crystalline Al3Ti/amorphous Al2O3 / r²SCAN with HSE06 band edges (remark: a learned potential made the glass; doubtful) / hole barrier 5.042 eV
GaRu/amorphous HfO2 / r²SCAN with HSE06 band edges (remark: a learned potential made the glass; doubtful) / hole barrier 3.905 eV
crystalline Hf3ZrN4 on amorphous HfSiO4 with 4.5 O/nm² between them / r²SCAN with HSE06 band edges (remark: a learned potential made the glass; doubtful) / hole barrier 4.40 eV
crystalline MoYN2/amorphous Al2O3, interfacial oxygen 4.5 nm⁻² / r²SCAN with HSE06 band edges (remark: a learned potential made the glass; doubtful) / hole barrier 4.023 eV
amorphous P0.8La0.2O2.3 on top of 4H-SiC / r²SCAN with hybrid band edges (remark: a learned potential made the glass) / hole barrier 1.251 eV
In3Hf on amorphous Al2O3 / r²SCAN with HSE06 band edges (remark: a learned potential made the glass; doubtful) / hole barrier 4.361 eV
crystalline W3ZrC4/amorphous ZrO2, interfacial oxygen 7 nm⁻² / r²SCAN with HSE06 band edges (remark: a learned potential made the glass; doubtful) / hole barrier 3.842 eV
crystalline HfVN2/amorphous ZrO2, interfacial oxygen 7 nm⁻² / r²SCAN with HSE06 band edges (remark: a learned potential made the glass; doubtful) / hole barrier 3.192 eV